{"compound": "Sn4Te3Se", "space_group": "Cmmm", "method": "r2SCAN+rVV10", "remark": "has imaginary modes", "minimum phonon frequency (negative if imaginary) [cm-1]": -52}
{"compound": "ZnCo2Te4", "space_group": "Fd-3m", "method": "r²SCAN", "square root of the per-axis mean-square displacement (MSD) of Zn at 298 K [Å]": 0.099, "square root of the per-axis mean-square displacement (MSD) of Co at 298 K [Å]": 0.075, "square root of the per-axis mean-square displacement (MSD) of Te at 298 K [Å]": 0.079}
{"compound": "Bi7O5F11", "space_group": "C2", "method": "r²SCAN", "longitudinal e_max [C m⁻²]": 0.13, "maximum d33 over all directions [pC/N]": 3.4, "largest shear piezoelectric strain coefficient [pC/N]": 16.9, "hydrostatic d coefficient magnitude [pC/N]": 1.4, "maximum longitudinal piezoelectric voltage coefficient [mV m/N]": 10.7, "largest squared thickness coupling factor [%]": 0.1}
{"compound": "monoclinic gallium orthotantalate", "space_group": "C2/m", "method": "r²SCAN", "rms displacement of Ga along the a axis at 298 K [Å]": 0.073, "square root of the b-axis mean-square displacement of Ga at 298 K [Å]": 0.075, "√⟨u_c²⟩ of Ga at 298 K [Å]": 0.068, "rms displacement of Ta along the a axis at 298 K [Å]": 0.067, "square root of the b-axis mean-square displacement of Ta at 298 K [Å]": 0.053, "√⟨u_c²⟩ of Ta at 298 K [Å]": 0.060}
{"compound": "Ca3TeSe2", "space_group": "P-3m1", "system": "at 300 K", "method": "r2SCAN+rVV10", "intragrain lattice thermal conductivity along a for a grain size of 100 nm [W m-1 K-1]": 4.8, "lattice contribution to the thermal conductivity along b within one grain of size 100 nm [W m-1 K-1]": 4.8, "lattice thermal conductivity along the c axis within a single 100 nm grain [W m-1 K-1]": 4.2}
{"compound": "monoclinic Ba₂N₃Nb", "space_group": "C2/c", "system": "600 K", "method": "r²SCAN", "lattice thermal conductivity along the a axis [W m-1 K-1]": 1.4, "b-direction phonon thermal conductivity kph [W m-1 K-1]": 0.97, "lattice thermal conductivity along [001] [W m-1 K-1]": 1.1}
{"compound": "orthorhombic NbSn₂", "space_group": "Fddd", "system": "Sn 3d, reference: white tin, in space group 141", "method": "r²SCAN", "binding energy with respect to EF [eV]": 484.70, "XPS chemical shift [eV]": -0.20, "core-level binding energy shift due to initial-state effects [eV]": -0.29, "final-state contribution to the core-level shift [eV]": 0.09}
{"compound": "tetragonal CrInMgO₄", "space_group": "P4₁22", "system": "300 K", "method": "r2SCAN+U", "lattice thermal conductivity along the a axis [W m-1 K-1]": 22, "b-direction phonon thermal conductivity kph [W m-1 K-1]": 22, "lattice thermal conductivity along [001] [W m-1 K-1]": 24}